Calculated properties

r2SCAN+rVV10 predicts that the reaction O-H* + SiH(NMe2)3 → O-SiH(NMe2)2* + HNMe2 (first ligand exchange) on hydroxylated wurtzite-structure ZnO(101̄0) slab with 3.0 on-top OH, 3.0 bridging OH and 3.0 H₂O per nm² (periodic surface cell, 1.34 nm²) has a d_Si-O (new bond, final state) of 1.67 Å.